First-principles data

Formula  Space group  System  Method  Remark  Result
K2TlSbCl6  R3  neutral Cl vacancy (site 1 of 2), 30-atom cell, from the pure elements  hybrid DFT (HSE06)  doubtful: it includes the strain energy of another functional's geometry  E_f 2.64 eV
ScNbSi  #129  -  BLYP  -  N(E) within ~0.2 eV of EF 1.008 states/eV per atom
(100)-oriented UIr2Si2 surface  #129  film 4.1 angstroms in thickness  DFT (PBEsol)  not the ground state  average nearest-neighbor distance ⟨dNN⟩ 2.446 angstrom; z_max − z_min of the slab's atomic positions 2.782 angstrom; shortest nearest-neighbor distance 2.368 angstrom
Ag3CuAl2  -  (110)-cut slab, thickness t ≈ 9 Å (ordered-cell indices)  HISS  -  calculated band gap Eg 0.00 eV
Mo2Re2S5Te3  #6  neutral Te vacancy (VTe) (site 3 of 3), 48-site supercell  MS-B86bl  -  N(E) within ~0.4 eV of EF 0.382 states/eV per atom
TaWS2Se2  #156  neutral S-on-Se antisite (SSe) (next to 3 W), 24-atom supercell, referenced to the pure elements  PET-OMAD-S (machine-learned potential)  doubtful: it includes the strain energy of another functional's geometry  E_f -0.38 eV
(100)-oriented Sr2CuGe2O7 surface  #113  film 8.3 angstroms in thickness  SOGGA  -  electron affinity 3.88 eV
Ga3P2As  P3m1  Sn substituting for Ga (site 2 of 6), 1 in 24  PET-OMat-S (machine-learned potential)  -  ΔE_sub 1.07 eV